crystal  space group  case  functional  remark  result
β-Si3N4  P63/m  Ge on Si's site next to interstitial H, charge 0, spin 1/2, about Cs symmetry, nucleus: N with 2 Si at 1.72 to 1.73 Å and 1 Ge at 1.88 Å, 1.88 Å from the atom with the most spin, mean of 2 alike  r2SCAN on HSE06 geometries  this charge is never the stable one; in a test radical the isotropic part was over 25% off the all-electron value  ¹⁴N Fermi contact hyperfine constant 12.4 MHz; axial part b of the ¹⁴N hyperfine interaction (A∥ = a_iso + 2b) 4.43 MHz
monoclinic ZrO₂(1̄11), hydroxylated (4.5 bridging OH per nm²)  -  reaction C4H12NOSi* + H2 → C4H13NOSi + H* at a full inhibitor layer of bis(dimethylamino)dimethylsilane (bound by SiMe2(NMe2)2 + H* → SiC4H12N* + C2H7N; 2.3 per nm²), A = 1.33 nm², P = 10 Pa  transition-state theory on rev-vdW-DF2//r2SCAN+rVV10  r2SCAN+rVV10 missed its lab check on layers' densities and losses; other bonds change too; with estimated vibrations  Ea for desorption of the gaseous product (Arrhenius, 250 °C) 0.98 eV; base-10 logarithm of the product desorption rate constant in s⁻¹ at 250 °C 11.8
amorphous HfO2 with 6.7 OH per nm²  -  reaction O-H* + Hf(NMe2)4 → O-Hf(NMe2)3* + HNMe2 (Hf(NMe2)4 = tetrakis(dimethylamido)hafnium) at a full inhibitor layer of 1,2,4-triazole (bound by triazole + OH* → C2H2N3* + H2O; 4.2 per nm²), less one molecule per cell,, 1.19 nm² cell  rev-vdW-DF2//r2SCAN+rVV10  not checked against measurements; one patch of a glass that a learned potential made; the top may be a constrained point on the way into the layer  apparent activation energy relative to the separated reactants -0.45 eV; shift of the transition-state energy by the inhibitor, inhibited less uninhibited surface, each at its best site 1.22 eV
intermetallic CuAl₂  I4/mcm  Cu-site Cr  DFT (PBEsol)  not checked against measurements; it's magnetic in only some functionals  formation energy relative to the most stable Cr site in the extreme Cu-rich limit, where a native defect has zero formation energy 0.50 eV; formation energy relative to the most stable Cr site in the extreme Al-rich limit, where a native defect has zero formation energy 0.00 eV; ΔEf relative to the most stable Cr site (midpoint chemical potentials) 0.00 eV
amorphous indium gallium oxide (In:Ga = 2:1 in atomic ratio) with interstitial hydrogen  -  N = 180 atoms, sample 8, EF − E_CBM = 0, with respect to ½H₂  HSE06 (relaxed in HSE06)  a learned potential made the glass; not checked against measurements; includes a lasting rearrangement of the glass  formation energy E_f at the most favorable site for OH with two neighboring trapped electrons at charge -1 0.42 eV
underdense amorphous InGaZnO₄ of density 5.53 g/cm³  -  O atom (neighbours Ga at 1.83 Å (which has 4 O), Zn at 2.05 Å (5 O), Zn at 2.20 Å (5 O), In at 2.27 Å (6 O); 3.55 Å from the defect) at an O vacancy (charge +2; the missing O was bonded to 1 In, 2 Ga and 1 Zn; nearest metals In at 2.4 Å, Ga at 2.5 Å, Zn at 2.5 Å, Ga at 2.7 Å and Ga at 3.3 Å), broadened by 1 eV, energy scale aligned to the experimental peak of ZnO  r2SCAN with half a core hole  not checked against measurements; a learned potential made the glass  cross section at the 1st of 3 maxima in the O K-edge NEXAFS spectrum 1.19 Mb; oxygen K-edge photoabsorption cross section at peak 2 of 3 0.92 Mb; O K-edge NEXAFS cross section at the 3rd of 3 maxima 0.67 Mb
IrSi (iridium silicide)  Pnma  free-standing 0.62 nm diameter [100] nanowire, periodic Ir₆Si₆ cell of 12 atoms, current parallel to the wire at 300 K, weighted by atomic-sphere projections  DFT (r2SCAN)  magnetic here, unlike the bulk, perhaps spuriously; functionals differ widely on its moments  relative contribution of under-coordinated atoms to the ballistic conductance 99.0 %
Si,C-codoped wurtzite AlN with 2.08% of the cation sites occupied by Si and 2.08% of the anion sites by C  -  no applied stress, one SQS realization with cell contents Al₄₇SiCN₄₇  DFT-LDA  -  longitudinal bulk acoustic wave velocity along the c axis, open circuit 10.99 km s⁻¹
organosilicate glass (SiCOH) with 25% of the bridging O atoms replaced by CH₂ (Si₃₂C₁₆O₄₈H₃₂ supercell)  -  one N2 molecule, at the bottleneck of one simulation cell, in a ring of 9 Si, 3 C and 6 O atoms, centered 0.67 Å from the nearest atom of the unperturbed glass, shortest contact N–H 2.25 Å  r2SCAN+rVV10  the glass is a bond-switching model  hop length d over the migration barrier 9.4 angstrom; maximum displacement of any glass atom between the initial and final states of the hop 0.1 angstrom; single-jump Ea from the less stable side (coarser settings) 1.35 eV; single-jump Ea from the more stable side (coarser settings) 1.36 eV
InSb (indium antimonide)  -  Sb-site H  r2SCAN+rVV10  -  Bader charge of the H atom in charge state +2 -0.39 e; Bader charge of the H atom in charge state 0 -0.38 e
reaction Zr(CH3NCH2)* → Zr* + CH3NCH2* on Si-terminated ZrSi2(021) (axes c < a < b)  -  -  RPBE//rev-vdW-DF2  -  activation barrier relative to the adsorbed reactant 1.52 eV
adsorbate-free Si(100) with buckled Si-Si dimers in a p(2×2) arrangement  -  Hf atom (in Cl2Hf; bonded to 2 Cl, and to 3 Si of the surface) of reacted HfCl4 (split into Cl2Hf (on Si) and 2 × Cl (on Si)), surface coverage 0.85 nm⁻²  r2SCAN on r2SCAN+rVV10 geometries  other products may be lower  initial-state Bader charge of Hf (no core hole) 1.88 e
amorphous phase of In-Ga-Zn-O with 1:3:6 cation stoichiometry  -  metal with a share of the trapped electrons at an O vacancy (charge 0)  DFT (r2SCAN)  such values missed their lab check; a learned potential made the glass; some sites may ionize in a larger cell; some sites include a lasting rearrangement of the glass  gallium-71 quadrupolar coupling magnitude C_Q averaged across 19 sites where the atom is gallium 21.5 MHz; lowest absolute value of e²qQ/h (C_Q) for ⁷¹Ga among 19 such sites occupied by gallium 5.6 MHz; largest absolute ⁷¹Ga NQCC (C_Q) across 19 sites where that atom is Ga 55.9 MHz; std. dev. (1σ) of abs(C_Q) for ⁷¹Ga over 19 sites where the atom is Ga 10.9 MHz
decomposition of chemisorbed or physisorbed CH₃CCH₂ to surface-bound CH₃CCH and H on Co/Si-terminated CoSi(100)  -  -  harmonic transition-state theory on r2SCAN+rVV10//rev-vdW-DF2  the same calculation in rev-vdW-DF2 missed its lab check on barriers; the slab's lower magnetic state isn't used  log10 of the forward rate coefficient in s⁻¹ at 200 °C 2.4; log10 of the forward rate coefficient in s⁻¹ at 300 °C 4.3; log10 of the forward rate coefficient in s⁻¹ at 400 °C 5.6; log₁₀(k_−1/s⁻¹), reverse step, per site with θ = 1 for each reacting adsorbate, T = 300 °C 9.4
near-interface Si dangling-bond defect backed by one Si and two O in SiO₂ on Si(110)  -  1.4 Å into the amorphous SiO2 from interface 1, total charge 0, reaction: Si• + H2O → Si-OH + H  r2SCAN+rVV10  one path at one site in one model; the released atom ends up bonded, not free; an end point may not be fully relaxed; not checked against measurements  energy of the reaction-path end point relative to the neutral dangling bond and H₂O at infinite separation -1.10 eV
electron-impact ion-pair formation from gas-phase P(NH₂) giving P⁺ + NH₂⁻  -  -  B2GP-PLYP-D3(BJ)//ωB97X-D3(BJ)  not checked against measurements; a ground state's spin is unsure  thermochemical threshold at 0 K 12.77 eV
H-covered Si₀.₇₅Ge₀.₂₅(001)-(2×1) under −1.0% epitaxial strain, commensurate with Si  -  reaction H* + H* → H2(g) (recombinative desorption) at the two atoms of one dimer (Si-H and Si-H), surface cell area 2.36 nm²  transition-state theory on ωB97M-V//r2SCAN+rVV10  r2SCAN+rVV10 missed its lab check on barriers; one random arrangement of the alloy  log10 of k in 1/s for the activated step at a temperature of 400 °C -7.9; log10 of k in 1/s for the activated step at a temperature of 600 °C -3.0; log10 of k in 1/s for the activated step at a temperature of 800 °C 0.1; log10 of k in 1/s for the activated step at a temperature of 1000 °C 2.2
Ge(100)-(2×1), with one OH and one H on each dimer, and every OH on the same side of the row  -  band of the antisymmetric deformation of CH3 bonded to Si (6 modes per cell) at the reacting site after the step O-H* + SiMe3(NMe2) → O-SiMe3* + HNMe2, 1.3 nm² cell  DFT (PBEsol)  the product may have lower forms  harmonic freq. (intensity-weighted avg.) 1379 1/cm
isolated Ag adatom on the bare AlN(101̄0) surface  -  -  r2SCAN+rVV10  this method missed its lab check on barriers; a lower route may have been missed  Ed (hopping, second easiest direction) 0.640 eV
amorphous SiO₂ surface bearing 4.1 OH groups per nm²  -  reaction O-H* + HfCp(NMe2)3 → O-Hf(C5H5)(NMe2)2* + HNMe2 (HfCp(NMe2)3 = (cyclopentadienyl)tris(dimethylamido)hafnium) at a full inhibitor layer of 1,3-dimethylimidazol-2-ylidene (bound by IMe + H* → C5H9N2*; 0.7 per nm²), A = 1.45 nm², P = 10 Pa  transition-state theory on optB88-vdW//r2SCAN+rVV10  not checked against measurements; an unconfirmed saddle; one patch of a glass that a learned potential made; the slab has a lower form; with estimated vibrations  decadic logarithm of the reverse reaction rate constant, k in s⁻¹, at 250 °C 5.4; log10 of the reactive sticking coefficient at 250 °C 0.0
gaseous SnMe3(OAc)⁻  -  doublet, rearranged, anion of: (acetato)trimethyltin  ωB97X-D3(BJ)  the ion is at best metastable  minimum interatomic separation between Sn and C 2.163 angstrom; minimum interatomic separation between Sn and O 2.368 angstrom
Mo₆SbS₈  R3̄  r2SCAN-relaxed structure  r2SCAN + Boltzmann transport with a constant relaxation time  this method missed its lab check on Hall coefficients for a constant mean free path; a component's sign depends on the scattering that is assumed; so anisotropic that a polycrystal's value can lie far from the mean  295 K ordinary Hall coeff. (low field, B along a, − for electrons, + for holes) 0.902 ×10⁻¹⁰ m³/C; 295 K low-field ordinary Hall coefficient (B along c, electrons negative, holes positive) -1.17 ×10⁻¹⁰ m³/C; ordinary ⟨RH⟩ (295 K, B → 0, orientation average) 0.213 ×10⁻¹⁰ m³/C
Ba  Fm3̄m  r2SCAN-relaxed structure  r2SCAN + Boltzmann transport with a constant mean free path  this method missed its lab check; the lattice has imaginary phonons at 295 K in one or more functionals  ordinary Hall effect (OHE) coefficient at 295 K (weak field, negative for electrons) 27.2 ×10⁻¹⁰ m³/C
amorphous In-Ga-Zn oxide (In:Ga:Zn = 1:1:2)  -  13 O atoms (those within 4 Å of the defect) at an O vacancy holding one H (charge +1; as H on metal; the missing O was bonded to 2 In and 2 Zn; nearest metals Zn at 1.9 Å, In at 2.1 Å, In at 2.5 Å, Zn at 3.0 Å and Ga at 3.4 Å)  DFT (r2SCAN)  not checked against measurements; a learned potential made the glass; without the cell's charged background, about 0.2 eV higher per unit of positive charge  average defect-induced change in the initial-state O 1s binding energy of the same atoms 0.13 eV